First-principles data

| compound | symmetry | system | measured | functional | remark | result |
|---|---|---|---|---|---|---|
| monoclinic InGa2Te3 | C2/m, #12 | - | - | r2SCAN | - | volume 34.1 Å³ per atom |
| monoclinic GeNb2O6 | C2/c, #15 | - | - | an independent-particle absorption spectrum (r2SCAN, shifted to G0W0's gap) | - | calculated height of the onset of absorption above the band gap 0.06 eV; birefringence at 589 nm 0.231; refractive index at 589 nm 2.43 |
| tetragonal La2Hg3 | I4/mmm, #139 | - | - | r2SCAN | - | volume 28.1 Å³ per atom |
| tetragonal NbNi5Cu2 | I4/mmm, #139 | - | - | r2SCAN | - | net moment 0.10 μB per atom |
| beta-Ca3Al2N4 | - | - | - | HSE06 | - | calculated band gap 3.75 eV |
| rhombohedral Mn3Co4Si | R-3m, #166 | (0001)-oriented surface | - | r2SCAN | - | surface energy 2.59 J/m² |
| rhombohedral CaBi2Te4 | R-3m, #166 | temperature: 600, bands: hse06, doping: 21 | - | r2SCAN's bands fitted to HSE06's (with spin-orbit coupling) | - | band gap of the bands used, in HSE06 with spin-orbit coupling, negative for an overlap 0.12 eV |
| cubic Al5S8 | F-43m, #216 | - | - | r2SCAN+rVV10 | - | energy of formation -1.14 eV per atom |
| Si2Te | Cmcm | - | - | r2SCAN, intrinsic part, bands filled at 300 K | - | spin Hall conductivity in r2SCAN 2 ħ/e S/cm; spin Hall conductivity in r2SCAN with the spin along its own flow 22 ħ/e S/cm |
| rhombohedral TaCo3 | R-3m, #166 | (02-21)-oriented surface | - | r2SCAN | - | surface energy 2.67 J/m² |
| chalcopyrite LiInTe2 | I-42d | - | - | r2SCAN+rVV10 | - | lattice thermal conductivity along a at 300 K by the Boltzmann equation in r2SCAN 3.96 W/(m K); lattice thermal conductivity along b at 300 K by the Boltzmann equation in r2SCAN 3.96 W/(m K); lattice thermal conductivity along c at 300 K by the Boltzmann equation in r2SCAN 5.25 W/(m K); free path beyond which half of the heat is carried at 300 K by the Boltzmann equation in r2SCAN 110.3 nm; mean lattice thermal conductivity with one isotope of each element at 300 K by the Boltzmann equation in r2SCAN 4.46 W/(m K); share of the heat-carrying phonons' scattering that is by four-phonon collisions at 300 K by the Boltzmann equation in r2SCAN 24.0 % |
| monoclinic Y2VO5 | C2/c, #15 | - | - | Boltzmann equation in the hybrid HSE06 | without scattering by spins | ratio of the best direction's lattice thermal conductivity to the worst's at 300 K by the Boltzmann equation in HSE06 1.25; lattice thermal conductivity in its worst direction at 300 K by the Boltzmann equation in HSE06 2.44 W/(m K); mean lattice thermal conductivity in HSE06 at 300 K 2.72 W/(m K) |
| rhombohedral LaPaTe4 | R-3m, #166 | - | - | r2SCANh | - | electronic permittivity 11.68; lowest optical vibration at Γ 45 cm⁻¹; highest vibration at Γ, with the longitudinal shift 171 cm⁻¹ |
| tetragonal HfSiS | P4/nmm, #129 | - | - | r2SCAN | - | width of the hyperbolic range of photon energy 0.37 eV; chroma C* 2; lightness L* 71.3; redness a* 0.00; yellowness b* 2; least plasma energy over polarisations 1.23 eV |
| tetragonal Cr5SiB2 | I4/mcm, #140 | - | - | r2SCAN | - | volume 10.4 Å³ per atom |
| Ca4Nb2O9 | P-3c1 | - | - | a calculation of effective masses (r2SCAN on HSE06's structure, without spin-orbit coupling) | - | distance from the electrons' edge to the other spin's 0.00 eV; electrons' distance to the next band at their edge 0.03 eV; holes' least distance to the next band, among the states near their edge 0.00 eV; hole mass in the lightest direction 24.52 mₑ; distance from the holes' edge to the other spin's 0.00 eV; holes' distance to the next band at their edge 0.04 eV |
| Th2S3-type Ti2O3 | Pnma | - | Ti2O3 (R-3c): electronic permittivity 27.7 (along c, IR reflectance oscillator fit) | HSE06, on the structure from r2SCAN | - | electronic permittivity in HSE06 13.34 |
| ZrSi2O6 | C2/c | - | - | r2SCAN | - | shear modulus 57 GPa; Young's modulus 144 GPa |
| V3O7(OH) | P21/m | - | - | r2SCAN+U | - | volume 11.5 Å³ per atom |
| orthorhombic Ga3SiCN3 | Pmn21, #31 | temperature: 300 | - | r2SCAN | - | lattice thermal conductivity along c at 300 K by the Boltzmann equation in r2SCAN 123.27 W/(m K) |
| CoFeO(PO4) | Pnma | - | - | r2SCAN+U | - | density 4.27 g/cm³; energy above competing phases -9 meV/atom |
| orthorhombic Sr3TaAs3O | Pnma, #62 | (001)-oriented surface | - | r2SCAN | - | surface energy 0.39 J/m² |
| Ruddlesden–Popper Dy2Ti2O5S2 | - | - | - | r2SCAN+rVV10 | 4f moments left out | net moment 0.00 μB per atom |
| monoclinic Pd2GaTe | P21/c, #14 | - | - | r2SCAN | - | density 8.94 g/cm³; energy above competing phases 32 meV/atom; cohesive energy 3.83 eV/atom; states at Fermi level 0.33 per eV per atom |